Calculated properties

Within r²SCAN, TiAg7 in Fm-3m is found to have an energy of formation of 0.1 eV per atom.
CuTiSe2 in R3m, no. 160 (spin polarization neglected) was studied in r²SCAN, where its energy of formation equals -0.9 eV per atom.
MgRu5 in Pm, no. 6 was studied in r²SCAN, where its net moment equals 0.0 μB per atom.
LaTh2 in P-3m1, no. 164 was studied in r2SCAN+rVV10, where its net moment equals 0.0 μB per atom.
Sc3AlC2OF2 in P6_3mc, no. 186 was studied in r²SCAN, where its net moment equals 0.0 μB per atom.
Mn2GaC in R-3m, no. 166 was studied in r²SCAN, where its volume equals 11 Å³ per atom.
Within r²SCAN, KMnAs in P4/nmm is found to have a net moment of 0.0 μB per atom.
Within r²SCAN, ZnIrMoS4 in Imm2, no. 44 is found to have a shear modulus of 44 GPa and a Young's modulus of 116 GPa.
Within r2SCAN+rVV10, ZnInPTe in P3m1 is found to have a shear modulus of 28 GPa and a Young's modulus of 72 GPa.
Within r2SCAN+rVV10, Cs2FeVSe4 in P4_222, no. 93 (remark: the magnetic order is undecided) is found to have a largest atomic moment of 3.25 μB, a magnetisation of 0.00 T and a lead of parallel spins over the best other order of -1 meV per magnetic atom.
Within r²SCAN, GaNbWO6 in P2_1, no. 4 is found to have a density of 7.55 g/cm³, an energy above competing phases of 26 meV/atom and a cohesive energy of 6.19 eV/atom.
Within r²SCAN, Ba3MoOSe4 in P-1, no. 2 is found to have a density of 5.03 g/cm³, an energy above competing phases of 79 meV/atom, a cohesive energy of 4.74 eV/atom and a states at Fermi level of 0.06 per eV per atom.
Within r²SCAN, Zr2Ge in I4/mcm, no. 140 is found to have a volume of 20 Å³ per atom.
Within r²SCAN, NdInVN3 in Imm2, no. 44 (remark: 4f moments left out) is found to have a largest atomic moment of 0.23 μB, a magnetisation of 0.00 T, a size of the spin polarisation at Fermi level of 0.00 % and a lead of parallel spins over the best other order of -8 meV per magnetic atom.
TeSeO in P2_1/c, no. 14 was studied in r2SCAN+rVV10, where its density equals 5.65 g/cm³, its energy above competing phases equals 138 meV/atom and its cohesive energy equals 3.11 eV/atom.
Within HSE, Ga2GeS in I-42d, no. 122 is found to have a theoretical least direct gap of 1.65 eV and a theoretical band gap with spin-orbit coupling of 1.62 eV.
U2Ir3Ga in Pbcm, no. 57 was studied in r²SCAN, where its net moment equals 0.0 μB per atom.
FeAsTe in P2_12_12, no. 18 was studied in r²SCAN, where its shear modulus equals 98 GPa and its Young's modulus equals 230 GPa.
Within r2SCAN+U, Sr4Mn3O9 in P321 is found to have an energy of formation of -2.7 eV per atom.
Fe7Al in Pm-3, no. 200 was studied in r²SCAN, where its volume equals 12 Å³ per atom.
Cu2Mo2S5 in P-3, no. 147 was studied in r2SCAN+rVV10, where its density equals 4.80 g/cm³, its energy above competing phases equals 80 meV/atom and its cohesive energy equals 4.62 eV/atom.
Within r²SCAN, Ag2Zn3O4 in P3m1, no. 156 (remark: the magnetic order is undecided) is found to have a largest atomic moment of 0.32 μB, a magnetisation of 0.05 T, a size of the spin polarisation at Fermi level of 63 % and a lead of parallel spins over the best other order of 0.0 meV per magnetic atom.
Within r²SCAN, Sr2Y2O5 in P-1 is found to have an energy of formation of -3.4 eV per atom.
Cu3ZnO4 in Fm-3m, no. 225 was studied in r²SCAN, where its largest atomic moment equals 0.47 μB, its magnetisation equals 0.13 T, its size of the spin polarisation at Fermi level equals 84 % and its lead of parallel spins over the best other order equals -5 meV per magnetic atom.
Within r²SCAN, TmB18C3 in C2/c is found to have a volume of 8 Å³ per atom.
Within the relaxation of a second structure type (r2SCAN), NaCdAs in P6_3mc, no. 186 is found to have a theoretical change of the functional's gap to the half-Heusler form of -0.10 eV and a change of volume to the half-Heusler form of 5.8 %.
Fe5ZrO8 in R3m, no. 160 was studied in r²SCAN, where its shear modulus equals 53 GPa and its Young's modulus equals 144 GPa.
Within r²SCAN, K5HfO3N in P4/nmm, no. 129 is found to have a net moment of 0.0 μB per atom.
Within HSE, YCo2GaO5 in P63/mmc is found to have a theoretical band gap of 3.0 eV.
Within HSE, LiCuMnSe2 in P3m1 is found to have a theoretical least direct gap of 2.21 eV.
Nb33B6N14 in P321, no. 150 was studied in r²SCAN, where its volume equals 13 Å³ per atom.
Within DD-r2SCANH with spin-orbit coupling, Ag2SiO3 in Cmc21 is found to have a theoretical band gap of 2.5 eV.